DFT results

[HSE06 on r2SCAN geometries] silicon nitride, primary knock-on silicon atom, β-Si₃N₄ lattice, 182 atoms, T = 0 K, one run, 22.6 eV primary knock-on atom with 4 bonds to N, launched about 3° from directly towards one bond partner, at 3° to the vector to a bonded neighbour and 90° to c, aimed to pass 0.1 Å from the N atom 1.7 Å ahead (remark: not checked against measurements): highest potential energy of any trajectory frame, referenced to the ideal crystal = 17.35 eV
[r2SCAN meta-GGA] cubic silicon [Fd-3m], primary knock-on silicon atom, PKA bonded to 4 Si, 144-atom supercell, T = 0 K, recoil about 3° off [210] and 38° from the direction to a bonded neighbor, impact parameter 1.4 Å with the Si atom 3.6 Å ahead, single trajectory at a PKA energy of 17.2 eV (remark: not checked against measurements): highest potential energy of any trajectory frame, referenced to the ideal crystal = 14.82 eV